Crystal & Space group & System & Functional & Remark & Result & lab value \\
\hline
monoclinic Br$_{4}$NbOTl & C2, monoclinic & P = 1 GPa & rVV10 & - & lowest optical phonon at the zone centre (negative if imaginary) 30.93 cm⁻¹ & - \\
monoclinic Co$_{4}$Fe$_{6}$NiPt & C2/m, monoclinic & - & PET-OMat-S (machine-learned potential) & - & lowest optical phonon at the zone centre (negative if imaginary) -87.70 cm⁻¹ & - \\
Mg2CdZnO4 & I-42m & +2.4% biaxial strain in the (001) plane, other dimensions held & DFT-HSE06 & - & computed smallest direct gap 2.869 eV & - \\
V2CGe & R-3m & - & r2SCAN+SOC & - & computed band gap 0.0 eV & V2CGe (MAX phase, P63/mmc): band gap 0 eV (a metal, no gap) \\
monoclinic Al$_{4}$S$_{3}$Te & Cm, monoclinic & - & rVV10 & - & volume 25 Å³ per atom & - \\
monoclinic BrClGe & C2/m, monoclinic & P = 2 GPa & r2SCAN+rVV10 & - & lattice constant a 11.59 Å; lattice constant b 3.837 Å; lattice constant c 7.104 Å; density 4.018 g/cm³; mean distance to the nearest neighbour 2.491 Å; shortest distance from Br to its first shell of neighbours 2.681 Å & - \\
tetragonal CdHfN$_{2}$ & I$\bar{4}$2d, tetragonal & - & DFT-r2SCAN & - & formation energy -0.9 eV per atom & - \\
orthorhombic CuTa & Pmmn, orthorhombic & - & PET-MAD-S 1.6 (machine-learned potential) & doubtful: it relaxed to a cell whose proportions differ from the given one's by over 8% & bulk modulus 166 GPa & - \\
rhombohedral Al$_{4}$In$_{3}$Sb$_{7}$ & R3m, rhombohedral & - & DFT-PBEsol & - & mean electron effective mass 0.04 electron masses & - \\
monoclinic BaNbO$_{6}$Ta & Cm, monoclinic & +1.5% axial strain in the [001] direction & DFT-r2SCAN & - & static dielectric constant 15 & - \\
SnPtS3Te & Cm & - & vdW-DF2 & doubtful: the gap is so narrow that the bands may be crossed or inverted & computed band gap 0.1 eV & - \\
rhombohedral Ge$_{2}$La$_{2}$Te & R$\bar{3}$m, rhombohedral & - & PET-OMat-S (machine-learned potential) & - & lowest optical phonon at the zone centre (negative if imaginary) 83.62 cm⁻¹ & - \\
tetragonal In$_{2}$SnSrZn & I4mm, tetragonal & - & DFT-PBEsol & - & lowest optical phonon at the zone centre (negative if imaginary) 22.91 cm⁻¹; resistivity from phonons at 300 K (in the basal plane) 25.82 μΩ cm; resistivity from phonons at 300 K (along c) 57.08 μΩ cm; electron-phonon coupling constant λ 0.400; electrons' mean free path at 300 K 9.112 nm & - \\
La2YGe & P4/mmm & - & DFT-HSE06 & - & elastic Debye temperature 233.0 K & - \\
cubic V$_{3}$W$_{5}$ & Im$\bar{3}$m, cubic & -1.5% isotropic strain within the (110) plane & PBEsol+DMFT & - & computed band gap 0.0 eV & - \\
rhombohedral Fe$_{3}$IrSc$_{2}$ & R$\bar{3}$m, rhombohedral & - & DFT-PBEsol & - & lowest optical phonon at the zone centre (negative if imaginary) 145.9 cm⁻¹ & - \\